{"compound": "manganese iron titanium oxide MnFe2TiO6", "space_group": "R3", "system": "start: r²SCAN", "method": "spin-polarised G₀W₀@r²SCAN", "E(lowest empty d) − E_CBM (G0W0, r2SCAN starting point) [eV]": 0.00}
{"compound": "spinel Ni2GeO4", "system": "start: r²SCAN", "method": "spin-polarised G₀W₀@r²SCAN", "E(lowest empty d) − E_CBM (G0W0, r2SCAN starting point) [eV]": 0.86}
{"compound": "FeAl(BO3)2", "space_group": "R-3", "system": "start: r²SCAN", "method": "spin-polarised G₀W₀@r²SCAN", "E(lowest empty d) − E_CBM (G0W0, r2SCAN starting point) [eV]": 0.00}
{"compound": "Ni7GeO12", "space_group": "R3", "system": "start: r²SCAN", "method": "spin-polarised G₀W₀@r²SCAN", "E(lowest empty d) − E_CBM (G0W0, r2SCAN starting point) [eV]": 0.00}